Q: What does the Boltzmann equation for a metal (r2SCAN, scaled by Ziman's formula, with PBEsol's spin-orbit correction) give for HfZrOs2 (Fm-3m) (spin-orbit: if heavy)?
A: The phonon-limited electrical resistivity at 77 K from the Ziman formula is 0.71 uOhm cm.

Q: What does the Boltzmann equation for a metal (r2SCAN, scaled by Ziman's formula, with PBEsol's spin-orbit correction) give for Ta3Al2C (P4_132, No. 213)?
A: The phonon-limited electrical resistivity at 77 K from the Ziman formula is 13.78 uOhm cm.

Q: What does the Boltzmann equation for a metal (r2SCAN, scaled by Ziman's formula, with PBEsol's spin-orbit correction) give for Ta3WN4 (P-6m2, No. 187) (spin-orbit: if heavy)?
A: The phonon-limited electrical resistivity at 77 K from the Ziman formula is 1.61 uOhm cm.

Task: estimate the the Boltzmann equation for a metal (r2SCAN, scaled by Ziman's formula, with PBEsol's spin-orbit correction) result for Ta2GeSi3 (P4mm) (spin-orbit: if heavy).
Answer: phonon-limited electrical resistivity at 77 K from the Ziman formula 1.19 uOhm cm